DFT results

| compound | case | method | remark | result |
|---|---|---|---|---|
| free-standing HfO2 slab (parent phase: polar orthorhombic Pca21, orientation: (001), cation layers: 6) | polar axis c, 1×2 cell, with 2 × (OH⁻ added on the positive face and H⁺ added on the negative face), doped with 1 La for Hf and 1 interstitial H per 52 Å² cell, dopants in the outermost cation layer at the polarization's negative face | r²SCAN+rVV10 | not checked against measurements | solution energy (taking up hexagonal La2O3 and H2O and giving off monoclinic HfO2) -2.412 eV per La |
| a free-standing (100) film of 6 cation layers cut from polar orthorhombic (Pca21) Hf0.5Zr0.5O2 | polar axis c, Hf and Zr in alternate planes, 1×2 cell, bare, doped with 2 La for Hf and 1 O vacancy per 51 Å² cell, dopants in the second cation layer at the face with the lower vacuum level before doping | one-shot HSE06 on r²SCAN+rVV10 orbitals and geometries | not checked against measurements | solution energy (taking up hexagonal La2O3 and giving off monoclinic HfO2) 0.675 eV per La |